First-principles data

a free-standing (110) film of 8 cation layers cut from polar orthorhombic (Pca21) HfO2, polar axis c, with 2 H2O taken up on each face per 36 Å² cell by r²SCAN on r²SCAN+rVV10 geometries (remark: the same calculation in r2SCAN+rVV10 missed its lab check) → E_surf (mean of both faces, relative to the crystal and free H2O at 0 K) 0.08 J m-2, binding energy per adsorbed H2O relative to the pristine film (negative for favorable binding) -1.984 eV